Compound, Theory, Remark, ΔE_sub of Ti relative to the most stable Ti state there [eV], Energy of the Ti_Cu–v_Cu pair above the most favourable Ti configuration there [eV], Energy difference between the Ti interstitial or interstitialcy and the most stable state of Ti there [eV]
Ti diffusion within the Σ5 symmetric tilt grain boundary with (210) boundary plane and [001] tilt axis in fcc Cu, r²SCAN, this method missed its lab check, 0.00, 0.01, 0.12